First-principles data

[DFT (r2SCAN)] 3C-silicon carbide [F-43m, No. 216], diffusion of interstitial N, path: the lowest for long-range travel, charge 0 (remark: a rival form or path lies close; not checked against measurements): migration volume (positive if pressure raises the barrier) = -3.0 Å³, slope of the migration barrier with tensile biaxial strain in the (001) plane (minimum over orientations) = -70 meV/%, slope of the migration barrier with tensile biaxial strain in the (001) plane (maximum over orientations) = 313 meV/%, slope of the migration barrier with tensile strain under uniaxial stress along [110] (minimum over orientations) = -46 meV/%, slope of the migration barrier with tensile strain under uniaxial stress along [110] (maximum over orientations) = 242 meV/%
[hybrid DFT (HSE06)] diamond cubic silicon [Fd-3m, No. 227], diffusion of interstitial Hf, path: the lowest for long-range travel, charge +1 (remark: a change of spin could lower the barrier; the same calculation in r2SCAN missed its lab check): migration volume (positive if pressure raises the barrier) = 9.5 Å³, slope of the migration barrier with tensile biaxial strain in the (001) plane = -73 meV/%, slope of the migration barrier with tensile strain under uniaxial stress along [110] (minimum over orientations) = -76 meV/%, slope of the migration barrier with tensile strain under uniaxial stress along [110] (maximum over orientations) = 8 meV/%